Simulation summary

At the PBE level, scandium(III) telluride (Sc$_2$Te$_3$) (C2/c) shows a theoretical electronic band gap of 0.0 eV.